compound & space group & theory & V/N [A^3/atom] \\
\hline
CaLiSb & Pnma, no. 62 & DFT-r2SCAN & 24.6 \\